{"formula": "AlRu2Ti", "sg": "Fm-3m, No. 225", "case": "lattice parameters set to TiNi2Al values", "xc": "DFT (PBEsol)", "calculated band gap [eV]": 0.00}